Computed values

According to r2SCAN meta-GGA, an O atom (bonded to 2 In and 1 Ga; to 2 In, 1 Ga and 1 Zn without the defect; 3.62 Å from the defect) at interstitial H (charge -1; as a hydroxyl; nearest metals Zn at 2.5 Å, Ga at 2.8 Å, In at 2.9 Å, Zn at 3.0 Å and Ga at 3.1 Å) in a-InGaZnO4 (cooling rate 270 K/ps) (remark: such values missed their lab check; a learned potential made the glass; metals trap two of the electrons, and in HSE06 such forms are almost never as stable as charge +1; includes a lasting rearrangement of the glass) has a ¹⁷O NMR quadrupolar coupling parameter C_Q of -1.95 MHz and a quadrupole asymmetry parameter η of 0.82.
At the HSE06 hybrid DFT level, Mg on Si's site next to a vacancy of O in alpha-quartz SiO2 in P3221 (charge +1, spin 1/2, about C1 symmetry, nucleus: Mg with 3 O at 1.80 to 1.96 Å, part of the defect, 1.96 Å from the atom with the most spin) (remark: HSE06, which gave the structure, may spread the hole too far; the isotropic part lacks core polarization) shows a principal value of A(²⁵Mg) with the lowest magnitude of 2.91 MHz, a principal value of A(²⁵Mg) with the second-largest magnitude of 3.73 MHz and a principal value of A(²⁵Mg) with the greatest magnitude of 3.87 MHz.